First-principles data

Q: What does DFT-PBE give for La2MnFeO6 in Fm-3m?
A: The DOS within ~0.2 eV of EF is 0.255 states/eV per atom, the spin polarisation in the vicinity of the Fermi level is -99.44 % and the largest on-site spin moment is 3.416 μB.

Task: estimate the revPBE result for Al4Sr in I4/mmm ((110) biaxial strain, ε = -1.5%).
Answer: DOS within ~0.2 eV of EF 0.250 states/eV per atom